Simulation summary

Q: What does r²SCAN give for Hg4S3Se in I4/mmm, No. 139 (remark: without LO-TO splitting)?
A: The highest zone-center phonon frequency is 237 cm-1.